DFT results

[DFT-HSE06] o-HfO₂ (Pca2₁, no. 29), strontium-for-hafnium substitution paired with a strontium-for-hafnium substitution (SrHf–SrHf), charge -1, spin 1/2, about C1 symmetry, nucleus: Hf with 7 O at 2.04 to 2.22 Å, 2.1 Å from the atom with the most spin (remark: the electron may be partly the host's own; the isotropic part lacks core polarization): smallest-magnitude principal value of the ¹⁷⁷Hf hyperfine tensor = -22.6 MHz, ¹⁷⁷Hf HFC principal value Aii (second largest in magnitude) = -24.7 MHz, ¹⁷⁷Hf principal hyperfine coupling constant (largest in magnitude) = -26.6 MHz